Computed values

Crystal & Symmetry & System & Method & Remark & Result \\
\hline
In-doped Si (Fd-3m, 7.7×10²⁰ cm⁻³, 1.56 at.% substitutional In) & - & periodic array of neutral dopants, at the undoped r2SCAN lattice, no spin-orbit coupling & r2SCAN meta-GGA & not checked against measurements & host-core-aligned shift of the valence band maximum (VBM) with doping 0.198 eV; unfolded spectral weight of the valence band maximum 83 %; In-projected weight of the valence-band edge 8.7 %; CBM shift upon doping, with host-core alignment 0.052 eV; retained spectral weight at the conduction band minimum (CBM) 98 %; indium character of the conduction band edge 1.7 % \\
gaseous AlEt2Cl⁻ & - & doublet, anion of: chlorodiethylaluminium & ωB97X-D3(BJ) & - & zero-point energy 3.534 eV \\
orthorhombic PtSi & Pnma & - & TASK & not checked against measurements; the lattice has imaginary phonons at 295 K in one or more functionals & areal ballistic conductance for transport normal to the (001) plane 0.400 ×10¹⁵ S/m²; areal ballistic conductance for transport normal to the (100) plane 0.492 ×10¹⁵ S/m²; areal ballistic conductance for transport normal to the (010) plane 0.431 ×10¹⁵ S/m²; areal ballistic conductance for transport normal to the (110) plane 0.447 ×10¹⁵ S/m²; areal ballistic conductance for transport normal to the (101) plane 0.477 ×10¹⁵ S/m²; areal ballistic conductance for transport normal to the (011) plane 0.442 ×10¹⁵ S/m² \\
amorphous In-Zn oxide (In:Zn = 1:5) & - & Zn atom (neighbours O at 1.92, 1.93, 1.99 and 2.00 Å; H at 2.12 Å; nearest metal Zn at 2.69 Å; 2.12 Å from the defect) at interstitial H (charge 0; as H on metal; nearest metals Zn at 1.7 Å, Zn at 1.8 Å, Zn at 2.1 Å, Zn at 3.0 Å and Zn at 3.1 Å) & r2SCAN meta-GGA & a learned potential made the glass; the structure isn't a minimum in HSE06; the isotropic part lacks core polarization; this form is never the stable one in HSE06 & zinc-67 isotropic hyperfine constant -21.4 MHz; principal ⁶⁷Zn HFCC (smallest in magnitude) -16.0 MHz; principal ⁶⁷Zn HFCC (middle in magnitude) -20.6 MHz; ⁶⁷Zn hyperfine tensor eigenvalue of greatest magnitude -27.5 MHz \\
non-crystalline InGaZnO$_{4}$ formed by cooling at 3 kelvin per picosecond & - & O atom (bonded to 1 In, 1 Ga and 2 Zn; 3.29 Å from the defect) at an O vacancy holding one H (charge -1; as H on metal; the missing O was bonded to 1 In, 1 Ga and 2 Zn; nearest metals Ga at 1.2 Å, Ga at 1.7 Å, Ga at 2.8 Å, Zn at 3.0 Å and In at 3.3 Å) & HSE06 on r2SCAN geometries & such values missed their lab check; a learned potential made the glass; it may ionize in a larger cell; metals trap two of the electrons, and in HSE06 such forms are almost never as stable as charge +1; the sign means little, as η is near 1 & electric quadrupole coupling constant C_Q of the O-17 nucleus -3.20 MHz \\
amorphous Si$_{3}$N$_{4}$ with surface densities of 4.3 NH$_{2}$ and 4.3 NH per nm² & - & reaction N-H* + MoO2Cl2 → N-MoO2Cl* + HCl at a full inhibitor layer of butyltrihydroxysilane (bound by Si(nBu)(OH)3 + NH2* → SiC4H11O3* + NH3; 3.4 per nm²), less one molecule per cell,, 1.16 nm² cell & optB88-vdW//r2SCAN+rVV10 & not checked against measurements; its edge-sharing tetrahedra may be unusually reactive; one patch of a glass that a learned potential made; the reference layer relaxed to a lower form; the separated products may be too high; the slab has a lower form & net reaction energy with reactants and products at infinite separation -0.07 eV \\
GaCl$_{2}$(H$_{2}$O)-AsH$_{2}$(aq) & - & before any attack on the bond shown by the dash & B3LYP-D4/C-PCM & - & Ga–As(leaving group) distance 2.421 angstrom \\
*CoCl$_{2}$ → *CoCl + *Cl on the Co/Si-terminated CoSi(100) facet & - & - & optB88-vdW//rev-vdW-DF2 & this method puts whole depositions too far uphill & ΔE$_{rxn}$ (species adsorbed separately) 0.45 eV \\
amorphous In-Ga-O with In:Ga = 3:1 & - & O atom (bonded to 4 In; 3.52 Å from the defect) at an O vacancy (charge +2; the missing O was bonded to 1 In and 2 Ga; nearest metals Ga at 2.1 Å, In at 2.3 Å, Ga at 2.8 Å, In at 3.4 Å and Ga at 3.4 Å) & HSE06 on r2SCAN geometries & such values missed their lab check; a learned potential made the glass; includes a lasting rearrangement of the glass & electric quadrupole coupling constant C_Q of the O-17 nucleus 3.83 MHz \\
originally adsorbate-free bixbyite Y$_{2}$O$_{3}$(111) following oxygen-to-chlorine exchange (0.5 O removed per nm², 2 Cl added per O removed) & - & 1.94 nm² cell & r2SCAN+rVV10 & - & mean net atomic charge (Bader) of added Cl with 3 Y neighbours -0.80 e; mean Cl-Y bond length for added Cl bonded to 3 Y 2.853 angstrom \\
entrance complex for the Zn(C$_{2}$H$_{4}$)(C$_{2}$H$_{5}$) + H$_{2}$O abstraction channel of the gas-phase Zn(C$_{2}$H$_{5}$)$_{2}$ + OH reaction & - & doublet & PBE0-D3(BJ)//ωB97X-D3(BJ) & not checked against measurements & relative enthalpy at 298 K (vs. separated reactants) -169.4 kJ/mol \\
Al(acac)(CH3) adsorbed on Mo(321) & - & acac: acetylacetonate & rev-vdW-DF2 & this method missed its lab check & reaction energy to form it from solid aluminum and gaseous CH$_{4}$, H$_{2}$O and H$_{2}$ 0.99 eV \\
polar orthorhombic (Pca21) HfO2 with Yb on 6.25% of the cation sites and compensating vacancies on 1.56% of the O sites & - & stress-free, one quasi-random Hf30Yb2O63 cell, uniform polarization reversal with oxygen crossing the cation planes, through Pbcm & r2SCAN meta-GGA & not checked against measurements & transition-state energy for polarization switching, relative to the initial polar state 179.2 meV per formula unit; E$_{reversed}$ − E$_{initial}$ (dopants fixed in place) 2.7 meV per formula unit; spontaneous polarization P$_{s}$ (half the switched charge along c) 68.4 μC/cm² \\
AlPt & P2$_{1}$3 & free-standing 1.69 nm thick (111) film, 24 atomic layers, unlike faces with the top one Pt-terminated and cut 0.87 Å above the next Al layer, 300 K, current along [10-1], by projection on atomic spheres & r2SCAN meta-GGA & - & layer-resolved ballistic conductance fraction (layer 1 from the top, Pt plane) 6.2 %; layer-resolved ballistic conductance fraction (layer 2 from the top, Al plane) 3.4 %; layer-resolved ballistic conductance fraction (layer 3 from the top, Pt plane) 16.0 %; layer-resolved ballistic conductance fraction (layer 4 from the top, Al plane) 0.7 %; layer-resolved ballistic conductance fraction (layer 5 from the top, Pt plane) 5.7 %; layer-resolved ballistic conductance fraction (layer 6 from the top, Al plane) 2.1 % \\
CHC(O)CF$_{2}$O on Cu(111) & - & - & rev-vdW-DF2 & - & d$_{min}$(C–Cu), adsorbate C to surface Cu 1.97 angstrom; d$_{min}$(O–Cu), adsorbate O to surface Cu 2.00 angstrom; carbon–hydrogen bond length in the adsorbate 1.11 angstrom; maximum C-C bond length within the adsorbate 1.55 angstrom; longest carbon-oxygen bond length in the adsorbate 1.35 angstrom; longest carbon-fluorine bond length in the adsorbate 1.38 angstrom \\
sinoite (Si$_{2}$N$_{2}$O) & - & nearest-neighbor C$_\text{N}$–v$_\text{N}$ pair, charge +3, spin 1/2, about C1 symmetry, nucleus: Si with 1 O at 1.61 Å, 2 N at 1.71 to 1.72 Å and 1 C at 1.81 Å, 1.81 Å from the atom with the most spin & PBEsol on HSE06 geometries & - & Voronoi spin population of the atom 0.009 electrons \\
dissociation of gaseous CF$_{3}$SF$_{5}$⁻ into SF$_{5}$⁻ and CF$_{3}$ & - & parent molecule: trifluoromethylsulfur pentafluoride & ωB97M-V//ωB97X-D3(BJ) & not checked against measurements & dissociation energy (T = 0 K) 0.16 eV \\
gas-phase ligand-exchange reaction Rh(CH$_{2}$CHCH$_{2}$)$_{3}$ + SiH$_{2}$Cl$_{2}$ → RhH(CH$_{2}$CHCH$_{2}$)$_{2}$ + SiHCl$_{2}$CH$_{2}$CHCH$_{2}$ & - & - & PBE0-D3(BJ)//ωB97X-D3(BJ) & not checked against measurements & molar reaction enthalpy Δ$_{r}$H at T = 298 K 3.5 kJ/mol \\
anatase modification of TiO$_{2}$ & - & (112) film at +0.5% biaxial strain, space group C2/c, the ideal anatase cell's axes a ≤ b, single domain at 0 K and fixed strain & DFT (PBEsol) & the same calculation in r2SCAN+rVV10 missed its lab check & smallest principal value of the zero-frequency dielectric tensor 29.9; intermediate principal value of the static permittivity tensor 63.6; largest eigenvalue of the static dielectric tensor 66.2 \\
Cl adatom layer on RhAl(110) terminated by both Al and Rh atoms & - & 1.01 nm² cell & optB88-vdW//rev-vdW-DF2 & not checked against measurements & average formation energy per adsorbate at a coverage of 8.9 nm⁻², relative to gas-phase Cl$_{2}$ -1.85 eV; average formation energy per adsorbate at a coverage of 11.9 nm⁻², relative to gas-phase Cl$_{2}$ -1.37 eV \\
amorphous Ga-Zn-O with Ga:Zn = 2:1 & - & Ga atom (bonded to 4 O at 1.83 to 1.86 Å), defect-free, quenched sample 1 & r2SCAN with semicore states & such values missed their lab check; a learned potential made the glass & NQCC C_Q for Ga-71 -10.8 MHz \\
B-Ta$_{2}$O$_{5}$ & - & Ir$_\text{Ta}$, with the pure elements as reservoirs & HSE06 hybrid DFT & a hybrid suits this metal reservoir poorly; not checked against measurements & defect formation energy with E$_{F}$ halfway between the VBM and CBM 8.87 eV; q minimizing the formation energy E$_{f}$(q) at E$_{F}$ = E$_{g}$/2 above the VBM -1 e; defect formation energy at the valence band maximum (q = +4) 5.94 eV; defect formation energy at the valence band maximum (q = +3) 6.14 eV; defect formation energy at the valence band maximum (q = +2) 6.65 eV; defect formation energy at the valence band maximum (q = +1) 7.37 eV \\
clean Si(001)-2×1 & - & band of the Ge-Si stretch of SiH3 bonded to Ge (mixed with the motion of the slab's own bonds; one mode per cell) at the reacting site after the step SiH4(g) → SiH3* + H* (at neighbouring atoms of two dimers in one row (bare Ge and bare Ge)), 2.4 nm² cell & r2SCAN+rVV10 & not checked against measurements; this method's intensities are noisy on Si and Ge, and weak ones by twofold or more; the product may have lower forms & out-of-plane IR intensity per cell 0.0 km/mol \\
wurtzite GaN containing 8.33 at.% yttrium relative to total cations & - & (0001) film at +1% biaxial strain, one quasi-random Ga44Y4N48 cell, uniform polarization reversal through the layered hexagonal structure & DFT-LDA & - & spontaneous polarization P$_{s}$ (half the switched charge along c) 125.1 μC/cm² \\